{"formula": "Cu self-adatom on Cu(100) with 25 at.% Pb in the outermost layer", "xc": "transition-state theory on PBEsol with r2SCAN+rVV10's prefactor", "remark": "not checked against measurements; the adatom is metastable, as it's lower once it enters or rearranges the surface; the added element's arrangement is assumed", "rate per path of hopping in the easiest direction (25 °C) [s⁻¹]": 66000, "rate per path of hopping in the easiest direction (100 °C) [s⁻¹]": 2.4e+06, "rate per path of hopping in the easiest direction (250 °C) [s⁻¹]": 1.4e+08, "rate per path of hopping in the easiest direction (400 °C) [s⁻¹]": 1.4e+09}
{"formula": "lone Ru adatom on a double pseudomorphic Ag layer supported on Ru(0001)", "xc": "transition-state theory on PBEsol", "remark": "not checked against measurements; the adatom is metastable, as it's lower once it enters or rearranges the surface; the added element's arrangement is assumed; the prefactor is assumed, and may be tenfold off; only a scale, as the barrier is under 3 kT", "rate per path of hopping in the easiest direction (25 °C) [s⁻¹]": 7.9e+11, "rate per path of hopping in the easiest direction (100 °C) [s⁻¹]": 1.5e+12, "rate per path of hopping in the easiest direction (250 °C) [s⁻¹]": 3.4e+12, "rate per path of hopping in the easiest direction (400 °C) [s⁻¹]": 5.6e+12}